First-principles data

Ca2TaIr3 [P6_3/mmc], 193Ir Mössbauer parameters by DFT (r2SCAN) -> isomer shift (IS) at the Ir site relative to Ir metal 1.41 mm/s
FeCoIrAl [F-43m], 193Ir Mössbauer parameters by DFT (r2SCAN) -> isomer shift (IS) at the Ir site relative to Ir metal 0.63 mm/s, quadrupole splitting ΔE_Q of Ir 0.00 mm/s
Tb7IrBr12 [R-3], 193Ir Mössbauer parameters by r²SCAN+rVV10 -> isomer shift (IS) at the Ir site relative to Ir metal 3.58 mm/s
Fr2RbIrF6 [Fm-3m], 193Ir Mössbauer parameters by DFT (r2SCAN) -> isomer shift (IS) at the Ir site relative to Ir metal -3.07 mm/s, quadrupole splitting ΔE_Q of Ir 0.00 mm/s
La2IrCu3Ga4 [P-4m2], 193Ir Mössbauer parameters by DFT (r2SCAN) -> isomer shift (IS) at the Ir site relative to Ir metal 0.60 mm/s
CaIrZn2 [Cmcm], 193Ir Mössbauer parameters by DFT (r2SCAN) -> isomer shift (IS) at the Ir site relative to Ir metal 0.91 mm/s
YIrGa3 [Pm-3m], 193Ir Mössbauer parameters by DFT (r2SCAN) -> isomer shift (IS) at the Ir site relative to Ir metal -0.38 mm/s
Ba8IrZn2 [C2/m], 193Ir Mössbauer spectrum by r²SCAN+rVV10 -> isomer shift (IS) at the Ir site relative to Ir metal 3.39 mm/s